First-principles data

With GGA-PBEsol, we obtain for trigonal CsGeAs (P3m1) (remark: doubtful) a static dielectric constant of 19.4.